When HfPdSi (010) in Pnma, No. 62 (7.8 Å film) is calculated with PBE, the E_vac − E_F is 4.41 eV. When RuIr (11-20) in P-6m2, No. 187 (8.1 Å film) is calculated with BLYP, the E_vac − E_F is 4.49 eV. When PdAuSn8 (100) in C222, No. 21 (9.9 Å film) is calculated with r2SCAN, the E_vac − E_F is 4.38 eV. We ran r2SCAN on the (010) surface of W2MoGe2Si4 in Imm2 (4.9 Å film) and found that its E_vac − E_F is 4.84 eV. We ran PBEsol on ordered W0.75Mo0.25Si2 (010) in Cmmm, No. 65 (11.7 Å film) and found that its E_vac − E_F is 4.48 eV. When the (100) surface of La3Ni2B2N3 in I4/mmm (3.7 Å film) is calculated with PBE, the E_vac − E_F is 2.42 eV. When the (110) surface of Li3Ag in Fm-3m (6.8 Å film) is calculated with PBE+D4, the E_vac − E_F is 3.41 eV. We ran r2SCAN on NiCuSb2 (10-10) in P-3m1, No. 164 (3.5 Å film) and found that its E_vac − E_F is 4.88 eV.